Simulation summary

We ran vdW-DF-cx on a neutral Nb-on-Al antisite defect (site 1 of 6) in Al6Ni3NbTa2 (Cm) (36 atoms per supercell) and found that its density of states within about 0.4 eV of the Fermi level is 0.630 states/eV per atom.
When a P-on-N substitution in Sn2Ca4N (I4_1/amd) (substitution level 1/4) is calculated with mBEEF, the density of states within about 0.4 eV of the Fermi level is 0.450 states/eV per atom.
When HfPd9Sn2 (P4/mmm) is calculated with mBEEF, the density of states within about 0.4 eV of the Fermi level is 0.257 states/eV per atom.
When a Hf-on-Ta substitution (7-fold site) in Ta3B4 (Immm) (substitution level 1/15) is calculated with HSE, the density of states within about 0.4 eV of the Fermi level is 0.219 states/eV per atom.
We ran r2SCAN-L on a neutral Zr-on-Ta antisite defect in Ta2Zr (Fd-3m) (24 atoms per supercell) and found that its density of states within about 0.4 eV of the Fermi level is 1.839 states/eV per atom.
When Ge substituting for Si (site 2 of 3) in Ca2Pt3PdSi4 (C222) (1 in 12) is calculated with r²SCAN, the density of states within about 0.4 eV of the Fermi level is 0.420 states/eV per atom.
When a neutral Ti-on-Hf antisite defect (4-fold site) in Ti6Hf2C5 (Cm) (26 atoms per supercell) is calculated with HISS, the density of states within about 0.4 eV of the Fermi level is 0.341 states/eV per atom.
When a Ge-on-Sn substitution in SnIn2Pd4Ca (R-3m) (dopant: Ge, 14.3%) is calculated with HSE, the density of states within about 0.4 eV of the Fermi level is 0.268 states/eV per atom.
When Ag5Ba3 (Cmcm) is calculated with HSE, the density of states within about 0.4 eV of the Fermi level is 0.412 states/eV per atom.
When a neutral Se-on-P antisite defect in GaY8P3Se4 (R-3m) (32 atoms per supercell) is calculated with vdW-DF3-opt2, the density of states within about 0.4 eV of the Fermi level is 0.332 states/eV per atom.
We ran r²SCAN on SnY3Ge3 (Cmcm) and found that its density of states within about 0.4 eV of the Fermi level is 0.307 states/eV per atom and its energy of mixing from Y3Ge4 and Y3Sn4 in the Cmcm structure is -28.01 meV/atom.
We ran GGA-PBEsol on an Au-on-Co substitution in Al9CoRuMo (R3) (substitution level 1/4) and found that its density of states within about 0.4 eV of the Fermi level is 0.358 states/eV per atom, its spin polarisation near the Fermi level is -29.85 %, its net spin moment of the cell is 3.225 μB and its largest spin moment on one atom is 0.883 μB.
We ran TM on a neutral Hf vacancy in HfNi2ZnAl4 (I4/mmm) (32-atom cell) and found that its density of states within about 0.4 eV of the Fermi level is 0.399 states/eV per atom.
We ran HSE12 on a Hf-on-Zr substitution (site 1 of 2) in Zr3N2 (C2/m) (substitution level 1/21) and found that its density of states within about 0.4 eV of the Fermi level is 0.288 states/eV per atom.
We ran SCAN+rVV10 on a neutral Sn interstitial in SnNiMg14 (Amm2) (32 atoms per supercell) and found that its density of states within about 0.4 eV of the Fermi level is 0.387 states/eV per atom.
When the neutral Ta vacancy in FeCrTa2 (Fm-3m) (32 atoms per supercell) is calculated with GGA-PBEsol, the density of states within about 0.4 eV of the Fermi level is 0.864 states/eV per atom, the spin polarisation near the Fermi level is -3.14 % and the largest spin moment on one atom is 0.074 μB.
We ran optB88-vdW on I substituting for S (site 1 of 2) in Pt2SSe2Te (Cm) (1 in 6) and found that its density of states within about 0.4 eV of the Fermi level is 0.284 states/eV per atom.
We ran optB88-vdW on ZnCu6Pd (P-6m2) and found that its density of states within about 0.4 eV of the Fermi level is 0.311 states/eV per atom.
When a Pd-on-Pt substitution (site 2 of 2) in AlPt2 (Pnma) (dopant: Pd, 6.25%) is calculated with BEEF-vdW, the density of states within about 0.4 eV of the Fermi level is 0.365 states/eV per atom.
When Ti substituting for Nb (site 1 of 3) in Nb5Mo (P4/mmm) (1 in 20) is calculated with r²SCAN, the density of states within about 0.4 eV of the Fermi level is 1.191 states/eV per atom.
We ran OFR2 on Co4Sb4Te3S (P1) (remark: doubtful: the average over energy may be far from the value at the Fermi level itself, and can even change the other way) and found that its density of states within about 0.4 eV of the Fermi level is 0.311 states/eV per atom.
When Ni4Sc8Zn3Li (I4/mmm) is calculated with GAM, the density of states within about 0.4 eV of the Fermi level is 0.853 states/eV per atom and the energy of mixing from LiSc2Ni and ZnSc2Ni in the P4/mmm structure is -0.777 meV/atom.
When a N-on-B substitution in AlB2-type MoB2 (dopant: N, 6.25%) is calculated with GGA-PBEsol, the density of states within about 0.4 eV of the Fermi level is 0.419 states/eV per atom.
We ran r²SCAN on Ru4YAs10P2 (P1) and found that its density of states within about 0.4 eV of the Fermi level is 0.361 states/eV per atom and its energy of mixing from YRu4P12 and YRu4As12 in the Im-3 structure is 9.913 meV/atom.
We ran DFT-LDA on TiSi2 (P3_212) and found that its density of states within about 0.4 eV of the Fermi level is 0.427 states/eV per atom.
We ran HSE on an Al-on-Zn substitution in ZnPtBa (P6_3/mmc) (dopant: Al, 6.25%) and found that its density of states within about 0.4 eV of the Fermi level is 0.349 states/eV per atom.
We ran DFT-LDA on Cu2YMg4 (R-3m) and found that its density of states within about 0.4 eV of the Fermi level is 0.351 states/eV per atom.
We ran DFT-LDA on ordered Ta2.5Nb1.5CN (P3m1) and found that its density of states within about 0.4 eV of the Fermi level is 0.381 states/eV per atom.
We ran GGA-PBEsol on ordered PdIn0.75Al0.25 (R3) and found that its density of states within about 0.4 eV of the Fermi level is 0.299 states/eV per atom.
When the neutral Pd vacancy (11-fold site) in AuPd5As (P4/mmm) (28 atoms per supercell) is calculated with r²SCAN, the density of states within about 0.4 eV of the Fermi level is 0.500 states/eV per atom.
When Nb3Sr4O10 (I4/mmm) is calculated with HSE, the density of states within about 0.4 eV of the Fermi level is 0.197 states/eV per atom.
When Sc4PtAu3 (Pmmm) is calculated with r2SCAN+rVV10, the density of states within about 0.4 eV of the Fermi level is 0.663 states/eV per atom.